Computed values

amorphous InGaZnO4, In atom (bonded to 5 O; 3.88 Å from the defect) at an O vacancy (charge +2; the missing O was bonded to 1 Ga and 3 Zn; nearest metals Zn at 2.1 Å, Zn at 2.6 Å, Zn at 2.7 Å, Ga at 2.9 Å and In at 3.5 Å) | HSE06 on r2SCAN geometries (remark: such values missed their lab check, which had only other elements; a learned potential made the glass) | QCC C_Q for In-115 285 MHz
crystalline MgCl2 (R-3m), etch reaction MgCl2(s) + 2 HBr(g) → MgBr2(g) + 2 HCl(g) | r2SCAN+rVV10 | ΔE_overall per atom removed 2.52 eV
freestanding (110)-oriented monoclinic HfO2 (P21/c) thin film with a thickness of 8 cation layers, with 1 adsorbed HCl per face in a 38 Å² surface unit cell | PBEsol on r2SCAN+rVV10 geometries (remark: not checked against measurements; sensitive to the arrangement of H) | absolute difference in E_vac between the top and bottom surfaces 0.00 eV
elementary step *ScBr3 + *Al → *ScBr2 + *AlBr on the Al–Sc-terminated (111) surface of Al3Sc | rev-vdW-DF2 | Sc-Br separation at the saddle point for the dissociating bond 4.57 Å | forming Br-Al bond distance at the TS 2.36 Å | magnitude of the imaginary vibrational wavenumber at the saddle point, slab kept rigid 28 1/cm | net Bader charge of the adsorbate at the transition state -0.24 e | ΔZPE‡ (forward) 0.00 eV
β-gallia, V_Ga-Si_Ga pair, charge -1, spin 1/2, on the Ga site with 4 O at a mean 1.84 Å and the Ga site with 4 O at a mean 1.84 Å, about Cs symmetry, nucleus: Ga with 4 O at 1.83 to 1.87 Å, 4.14 Å from the atom with the most spin, mean of 2 alike | DFT-HSE06 (remark: this charge is never the stable one) | atomic spin population (Voronoi partitioning) 0.000 electrons | d-orbital spin population in the atom's PAW sphere 0.001 electrons
Si(100)-(2×1), with one NH2 and one H on each dimer, and every NH2 on the same side of the row, Al atom (bonded to 3 Cl, and to N of the surface) of intact adsorbed AlCl3, coverage 0.85 per nm² | r2SCAN ΔSCF on r2SCAN+rVV10 geometries (remark: its lab check passed, but had no case like this; its calibration, in a metal, may not carry over) | Al 2p3/2 BE (vs. E_vac of the adsorbate-free surface, one-point calibration to experiment) 79.17 eV
Si substituting for Mo at the Σ3 (111)[1-10] symmetric tilt grain boundary in bcc Mo, 1 Si/(0.17 nm² GB), tension ⊥ GB, T = 0 K, fixed lateral cell, 30-site bicrystal, min. width 4.5 Å, GB–GB distance 14 Å, ε vs. clean bicrystal length, tension > 0 | DFT-PBEsol | σn at ε = 0% 4.9 GPa | σn at ε = 3% 13.3 GPa | σn at ε = 6% 20.3 GPa | σn at ε = 9% 25.9 GPa | σn at ε = 12% 30.1 GPa | σn at ε = 13.5% 31.1 GPa
methyl-capped low-cristobalite SiO2(101) with 2.4 trimethylsiloxyl groups and 2.4 OH per nm², etch step (*O)Si(CH3)3 + HCl(g) + H2O(g) → (*O)SiCl(CH3)2 + CH4(g) + H2O(g) (HCl replacing CH3, with H2O as the proton's relay), 1.63 nm² slab cell | transition-state theory on ωB97M-V//r2SCAN+rVV10 (remark: r2SCAN+rVV10 missed its lab check on barriers; a higher saddle may lie on the way) | log10 of the first-order rate constant in s⁻¹ for reaction of the adsorbed reactant at 25 °C -27.3 | log10 of the first-order rate constant in s⁻¹ for reaction of the adsorbed reactant at 250 °C -10.2 | log10 of the first-order rate constant in s⁻¹ for reaction of the adsorbed reactant at 600 °C -1.0